Within RPBE + harmonic transition-state theory on rescaled r2SCAN geometries and vibrations, S migration by the interstitial mechanism in TiAl3 (I4/mmm) (in the fastest direction, within the (001) plane, under 1 bar of S2, as if the solution stayed dilute and no compound formed) (remark: not checked against measurements; one saddle of the network is mostly a move of host atoms, with an assumed prefactor) is found to have a log10 of the permeability in atoms/(m s) (100 °C) of -12.5, a log10 of the permeability in atoms/(m s) (400 °C) of 0.6 and a log10 of the permeability in atoms/(m s) (800 °C) of 6.8.

Cl migration by the interstitial mechanism in Ta2C (P-3m1) (at rest Cl takes a site of C and pushes that atom out, in the fastest direction, within the (001) plane, under 1 bar of Cl2, as if the solution stayed dilute and no compound formed) was studied in RPBE + harmonic transition-state theory on rescaled r2SCAN geometries and vibrations (remark: not checked against measurements; the lowest interstitial has a host atom off its site, which may take a high barrier to reach; in the undisturbed crystal it would dissolve less, bind to vacancies more strongly and perhaps move faster; one saddle of the network is mostly a move of host atoms, with an assumed prefactor; one hop wasn't confirmed by a DFT saddle, so a barrier may be higher; reaching this path from the most stable site may cost more), where its log10 of the permeability in atoms/(m s) (100 °C) equals -78.3, its log10 of the permeability in atoms/(m s) (400 °C) equals -35.8 and its log10 of the permeability in atoms/(m s) (800 °C) equals -16.1.

Within PBEsol + harmonic transition-state theory on rescaled r2SCAN geometries and vibrations, P migration by the interstitial mechanism in RuO2 (P42/mnm) (in the fastest direction, within the (001) plane, under 1 bar each of PH3 and H2, as if the solution stayed dilute and no compound formed) (remark: not checked against measurements; run without spin, though r2SCAN would give the crystal moments; one saddle of the network is mostly a move of host atoms, with an assumed prefactor; a lower path may have been missed; beyond the dilute limit, so only a formal value) is found to have a log10 of the permeability in atoms/(m s) (400 °C) of 6.6 and a log10 of the permeability in atoms/(m s) (800 °C) of 12.6.

B(i) diffusion in cobalt disilicide (CoSi2) (#225) (B replacing Co at rest, the Co atom kicked out, gas reference B2H6 and H2 at 1 bar each, dilute, no compounds formed) was studied in RPBE + harmonic transition-state theory on rescaled r2SCAN geometries and vibrations (remark: not checked against measurements; the lowest interstitial has a host atom off its site, which may take a high barrier to reach; in the undisturbed crystal it would dissolve less, bind to vacancies much more strongly and perhaps move faster; reaching this path from the most stable site may cost more; beyond the dilute limit, so only a formal value), where its log10 of the permeability in atoms/(m s) (400 °C) equals 7.0 and its log10 of the permeability in atoms/(m s) (800 °C) equals 15.1.

Within PBEsol + harmonic transition-state theory on rescaled r2SCAN geometries and vibrations, C(i) diffusion in iridium oxide (IrO2) (#136) (in its stable configuration C displaces O and occupies its site, along [001], where diffusion is fastest, CH4 and H2 partial pressures of 1 bar each, dilute limit assumed, compound formation neglected) (remark: not checked against measurements) is found to have a log10 of the permeability in atoms/(m s) (100 °C) of -64.1, a log10 of the permeability in atoms/(m s) (400 °C) of -23.4 and a log10 of the permeability in atoms/(m s) (800 °C) of -4.3.

F migration by the interstitial mechanism in V2N (P-31m) (in the fastest direction, within the (001) plane, under 1 bar each of HF and H2, as if the solution stayed dilute and no compound formed) was studied in RPBE + harmonic transition-state theory on rescaled r2SCAN geometries and vibrations (remark: not checked against measurements; reaching this path from the most stable site may cost more), where its log10 of the permeability in atoms/(m s) (100 °C) equals -27.2, its log10 of the permeability in atoms/(m s) (400 °C) equals -7.5 and its log10 of the permeability in atoms/(m s) (800 °C) equals 1.7.

Within r2SCAN+rVV10 + harmonic transition-state theory on rescaled r2SCAN geometries and vibrations, Cl(i) diffusion in titanium diboride (TiB2) (#191) (fast-diffusion direction, which lies in the (001) plane, HCl/H2 atmosphere at 1 bar per gas, dilute-limit model excluding compound formation) (remark: not checked against measurements; one hop wasn't confirmed by a DFT saddle, so a barrier may be higher) is found to have a log10 of the permeability in atoms/(m s) (100 °C) of -172.4, a log10 of the permeability in atoms/(m s) (400 °C) of -88.0 and a log10 of the permeability in atoms/(m s) (800 °C) of -48.8.

N(i) diffusion in niobium monocarbide (NbC) (#225) (p(NH3) = p(H2) = 1 bar, assuming a dilute solution and no compound formation) was studied in PBEsol + harmonic transition-state theory on rescaled r2SCAN geometries and vibrations (remark: not checked against measurements; the defect's cell may have distorted, which slightly raises its energy; the barrier differs much at the rougher settings that chose the path), where its log10 of the permeability in atoms/(m s) (100 °C) equals -50.7, its log10 of the permeability in atoms/(m s) (400 °C) equals -17.4 and its log10 of the permeability in atoms/(m s) (800 °C) equals -1.8.